The reaction tBuCOOH → O2CtBu* + H* (by O-H scission, opening one of the surface's Si-O bonds; tBuCOOH = pivalic acid) on methylated amorphous SiO2 with 2.8 Si-CH3/nm² and 1.4 OH/nm² (model of SiOCH) (1.45 nm² supercell, gas pressure 10 Pa) was studied in transition-state theory on rev-vdW-DF2//r2SCAN+rVV10 (remark: this method missed its lab check on sticking probabilities; one patch of a glass that a learned potential made; the slab may have a lower form; with estimated vibrations), where its log10[k(250 °C)/s⁻¹] for the adsorbed precursor state reacting equals 1.6.
Within transition-state theory on rev-vdW-DF2//r2SCAN+rVV10, the reaction N-H* + Ru(PhEt)(Et-chd) → N-Ru(PhEt)(Et-chd·H)* (Ru(PhEt)(Et-chd) = (1-ethyl-1,4-cyclohexadiene)(ethylbenzene)ruthenium) on amorphous Si3N4 with surface densities of 4.3 NH2 and 4.3 NH per nm² (1.16 nm² supercell, gas pressure 10 Pa) (remark: this method missed its lab check on sticking probabilities; a lower path may exist; crowded by its periodic images; its edge-sharing tetrahedra may be unusually reactive; one patch of a glass that a learned potential made; the slab has a lower form; with estimated vibrations) is found to have a log10[k(250 °C)/s⁻¹] for the adsorbed precursor state reacting of -3.6.
The reaction O-H* + Hf(MeCp)2Me(OMe) → O-Hf(MeCp)2Me* + MeOH (Hf(MeCp)2Me(OMe) = methoxo(methyl)bis(methylcyclopentadienyl)hafnium) at a full inhibitor layer of aniline (bound by aniline + OH* → C6H6N* + H2O; 4.2 per nm²) on amorphous HfO2 with 6.7 OH/nm² (1.19 nm² supercell, gas pressure 10 Pa) was studied in transition-state theory on rev-vdW-DF2//r2SCAN+rVV10 (remark: not checked against measurements; a surface atom is drawn up, over an unknown barrier; from a constrained structure, not a true saddle; one patch of a glass that a learned potential made; with estimated vibrations), where its log10[k(250 °C)/s⁻¹] for the adsorbed precursor state reacting equals -23.5.
The reaction [C4H12NSi]* + Mo(CO)6 → [C4H12NSi]Mo(CO)5* + CO at a full inhibitor layer of bis(dimethylamino)dimethylsilane (bound by SiMe2(NMe2)2 + H* → SiC4H12N* + C2H7N; 1.8 per nm²) on amorphous Al2O3 with 7.2 OH/nm² (1.11 nm² supercell, gas pressure 10 Pa) was studied in transition-state theory on HSE06-D3(BJ)//r2SCAN+rVV10 (remark: not checked against measurements; an unconfirmed saddle; one patch of a glass that a learned potential made; the slab has a lower form; with estimated vibrations), where its log10[k(250 °C)/s⁻¹] for the adsorbed precursor state reacting equals -7.0.